{"compound": "NiAs-type SnCu(101̄0) surface", "system": "7.1 Å thin film", "method": "PBE", "electron work function [eV]": 4.01}
{"compound": "InGaAl₂O₆", "space_group": "R3, no. 146", "system": "neutral Al-on-In antisite defect, 40-atom supercell, referenced to the pure elements", "method": "MACE-MPA-0 (machine-learned potential)", "formation energy E_f [eV]": -3.36}
{"compound": "WMoGeSi3", "space_group": "P4mm", "system": "(110) surface, 6.8 Å film", "method": "PET-MAD-S 1.6 (machine-learned potential)", "γ_surf [J/m^2]": 2.03}
{"compound": "Sn3S2Se4", "space_group": "Cm", "system": "sheet, 1 layer", "method": "r²SCAN", "remark": "doubtful", "ionisation energy [eV]": 6.28}
{"compound": "LiH (lithium hydride)", "space_group": "Fm3̄m, no. 225", "system": "neutral Li vacancy defect, 54-atom supercell, Li-rich conditions", "method": "PET-OMat-S (machine-learned potential)", "formation energy E_f [eV]": 1.97}
{"compound": "w-boron nitride(101̄0) surface", "system": "6.6 Å thin film", "method": "LDA", "ionisation energy [eV]": 6.04}
{"compound": "cubic cadmium selenide", "space_group": "F4̄3m, no. 216", "observed": "CdSe (F-43m): Young's modulus = 53 GPa (film, on GaSb (211)B substrate, nanoindentation); CdSe (P63mc): shear modulus = 15.3 GPa, Poisson's ratio = 0.37", "method": "r2SCAN+D3(BJ)", "shear modulus (VRH average) [GPa]": 14.94, "polycrystalline Young's modulus (Hill) [GPa]": 41.05, "elastic stiffness c11 [GPa]": 65.18, "elastic stiffness c12 [GPa]": 48.85, "elastic stiffness c44 [GPa]": 22.36, "Poisson's ratio (Hill)": 0.374}
{"compound": "Al₂O₃ (alumina)", "space_group": "R3m, no. 160", "system": "(112̄0)-oriented surface, 10.6 Å thin film", "method": "PBEsol", "ionisation energy [eV]": 6.75}
{"compound": "MnFeTe2", "space_group": "P-3m1", "method": "MACE-MPA-0 (machine-learned potential)", "lowest zone-center optical phonon frequency (negative if imaginary) [cm⁻¹]": 97.31}
{"compound": "PtCoAl4", "space_group": "I422", "method": "r²SCAN", "cell volume per atom [Å3/atom]": 15.0}
{"compound": "MnSb2Se4", "space_group": "P-1", "system": "neutral Sb interstitial, 28-atom cell, from the pure elements", "method": "r2SCAN+rVV10", "remark": "not the ground state; doubtful: it includes the strain energy of another functional's geometry", "formation energy E_f [eV]": 1.67}
{"compound": "HfZrS₂Se₂", "space_group": "Cm, no. 8", "method": "PBE+D3(BJ)", "formation enthalpy [eV atom⁻¹]": -1.51}
{"compound": "fcc palladium", "system": "neutral interstitial H atom, 27-atom supercell, referenced to the pure elements", "method": "AM05", "remark": "doubtful: it includes the strain energy of another functional's geometry", "formation energy E_f [eV]": -0.41}
{"compound": "B₄PN₃", "space_group": "P4̄3m, no. 215", "method": "GFN1-xTB (tight binding)", "cell volume per atom [Å3/atom]": 7.4}
{"compound": "wurtzite cadmium telluride(112̄0) surface", "system": "11.5 Å thin film", "method": "SCAN", "remark": "doubtful: it includes the strain energy of another functional's geometry", "γ_surf [J/m^2]": 0.24}
{"compound": "Cd2MgZnTe4", "space_group": "I-4", "system": "Al substituting for Cd (site 2 of 2), 1 in 8", "method": "PBE", "calculated largest spacing between adjacent energy levels near the Fermi level [eV]": 0.975, "calculated E_LUMO − E_HOMO [eV]": 0.000}